{"formula": "a 5-atom Sb cluster on graphene", "case": "unreacted with the surface", "xc": "GGA-PBEsol", "remark": "the same calculation in r2SCAN+rVV10 missed its lab check", "energy of the heaped or upright form less the flat-lying form [eV]": -1.02}